We ran rMS-RPBEl on I6K2RbY (space group R-3, rhombohedral) and found that its alloy formation enthalpy from the R-3 parent compounds Rb3YI6 and K3YI6 is 0.661 meV per atom.
When I6KRb2Y (space group R-3, rhombohedral) is calculated with TPSSh, the alloy formation enthalpy from the R-3 parent compounds Rb3YI6 and K3YI6 is -1.748 meV per atom.